BiTe2Br4 (P-1) / r2SCAN+rVV10 / weight loss as bromine in the first decomposition step 10.2 %
Ca4BiBr5 (Cmmm) / r2SCAN+rVV10 / weight loss as bromine in the first decomposition step 52.0 %
Ba5SnBr6 (C2/m) / r2SCAN+rVV10 / weight loss as bromine in the first decomposition step 37.3 %